{"compound": "monoclinic Sn2CdBa3O8", "space_group": "#6", "method": "HSE06", "remark": "doubtful: it includes the strain energy of another functional's geometry", "alloy formation enthalpy from the Pbam parent compounds Ba2SnO4 and Cd2SnO4 [meV atom⁻¹]": 12.88}